{"formula": "RuCo₂Ag (11-20)", "sg": "P3m1", "case": "6.6 Å film", "xc": "DFT-PBEsol", "magnetic moment [μB per atom]": 0.82}
{"formula": "ScHfCoZn", "sg": "P4mm", "xc": "r2SCAN+rVV10", "magnetic moment [μB per atom]": 0.18}
{"formula": "MnBiO4", "sg": "Cmmm", "xc": "r2SCAN+rVV10", "magnetic moment [μB per atom]": 0.58}
{"formula": "Sm₂CrMoO₈", "sg": "I-4m2", "xc": "HSE12s", "magnetic moment [μB per atom]": 1.00}
{"formula": "V4FeGe3", "sg": "I4/mcm", "case": "(100) surface, 9.4 Å film", "xc": "DFT-PBEsol", "magnetic moment [μB per atom]": 0.42}
{"formula": "WMo₂Cr", "sg": "F-43m", "xc": "DFT-PBEsol", "remark": "doubtful", "magnetic moment [μB per atom]": 0.05}
{"formula": "Fe₃Ni (0001)", "sg": "R-3m", "case": "4.0 Å film", "xc": "HISS", "magnetic moment [μB per atom]": 2.50}
{"formula": "rock-salt plutonium telluride", "xc": "mBEEF", "magnetic moment [μB per atom]": 3.00}